First-principles data

Compound, Space group, Method, Remark, Alloy formation enthalpy from the I4/mmm parent compounds WSi2 and MoSi2 [meV per atom]
MoWSi4, Cmmm, DFT (LDA), doubtful: it includes the strain energy of another functional's geometry, -1.463